Q: What does r2SCAN+rVV10 give for orthorhombic Cs2SnS3 (Cmcm, No. 63)?
A: The magnetic moment per atom is 0.00 μB per atom.

Q: What does r2SCAN+rVV10 give for orthorhombic Lu2Te3 (Fddd, No. 70)?
A: The magnetic moment per atom is 0.00 μB per atom.

Q: What does DFT (r2SCAN) give for orthorhombic KSnAs (Pmn21, No. 31)?
A: The magnetic moment per atom is 0.00 μB per atom.

Q: What does DFT (r2SCAN) give for triclinic Li2SeO4·H2O (P1, No. 1)?
A: The magnetic moment per atom is 0.00 μB per atom.

Q: What does r2SCAN+rVV10 give for KBH4 (P63mc)?
A: The magnetic moment per atom is 0.00 μB per atom.

Task: estimate the r2SCAN+rVV10 result for rhombohedral MgGa2Se4 (R-3m, No. 166).
Answer: magnetic moment per atom 0.00 μB per atom

Q: What does DFT (r2SCAN) give for tetragonal BaMg2Sb2 (I4/mmm, No. 139)?
A: The magnetic moment per atom is 0.00 μB per atom.

Q: What does hybrid DFT (HSE06) give for scheelite-type BaMoO4 (I41/a, No. 88)?
A: The magnetic moment per atom is 0.00 μB per atom.

Q: What does DFT (PBEsol) give for rhombohedral NaSnF3 (R3c, No. 161)?
A: The magnetic moment per atom is 0.00 μB per atom.

Task: estimate the hybrid DFT (HSE06) result for orthorhombic NaSi2N3 (Cmc21, No. 36).
Answer: magnetic moment per atom 0.00 μB per atom

Q: What does DFT (r2SCAN) give for tetragonal Tl4SiO4 (I41/a, No. 88)?
A: The magnetic moment per atom is 0.00 μB per atom.

Q: What does DFT (r2SCAN) give for orthorhombic SrTa2O6 (Pbam, No. 55)?
A: The magnetic moment per atom is 0.00 μB per atom.